Computed values

Compound; Symmetry; System; Theory; Result
Sc4CdGa11; No. 123; middle pair; r²SCAN; "D(E) averaged from about 0.4 eV below to about 0.4 eV above EF 0.324 states/eV per atom; defect–defect interaction energy (negative if attractive) 0.004 eV"
Ni2CuAl4; No. 139; -; BEEF-vdW; D(E) averaged from about 0.4 eV below to about 0.4 eV above EF 0.398 states/eV per atom
In3Al5N6P2; No. 156; -; HISS; D(E) averaged from about 0.4 eV below to about 0.4 eV above EF 0.021 states/eV per atom
YRhAl5; P4/mmm; Cd substituting for Al (12-fold site), 5% Cd; GGA-PBEsol; D(E) averaged from about 0.4 eV below to about 0.4 eV above EF 0.271 states/eV per atom